Computed values

compound; functional; nearest-neighbour distance to Rh at the foot of the step [Å]; Bader partial charge at the base of the step [e]; Hirshfeld spin moment, absolute value, at the step's foot [μ_B]
single In adatom at an A step (with a square microfacet) of Rh(111); GGA-PBEsol; 2.72; 0.50; 0.00